First-principles data

Sc2O(101) surface (space group I41/amd, #141), 11.9 Å slab by r²SCAN → work function 3.12 eV
YScGe2(110) surface (space group Pmc21, #26), 9.4 Å slab by r²SCAN → work function 3.00 eV
V8W(101) surface (space group I4/mmm, #139), 11.3 Å slab by r²SCAN → work function 3.88 eV
MoVTe4 (space group Cm, #8), 2D form, 3L by HSE06+D3(BJ) (remark: doubtful) → work function 4.99 eV
ZrPt2Se4Te2 (space group Cm, #8), 2D form, layer count 1 by rVV10 (remark: doubtful) → work function 4.91 eV
TiGe(001) surface (space group Cmcm, #63), 12.8 Å slab by r2SCAN+SOC → work function 3.98 eV
Sr2PtNiO6 (space group R-3), (11-20) surface, 11.1 Å film by GGA-PBEsol → work function 5.31 eV
CdSn3Te4(110) surface (space group P4/mmm, #123), 15.5 Å slab by r2SCAN+SOC → work function 4.34 eV
VNbO4(001) surface (space group I41/a, #88), 10.1 Å slab by BEEF-vdW → work function 4.91 eV
β-TiCu4(001) surface, 12.8 Å slab by vdW-DF-cx → work function 4.62 eV
Au2In, (101)-cut slab, thickness ~9 Å, Cu replacing the outermost In atoms by r²SCAN → work function 5.19 eV
Ru4FeGa5(110) surface (space group P4/mmm, #123), 8.4 Å slab by GGA-PBEsol → work function 4.78 eV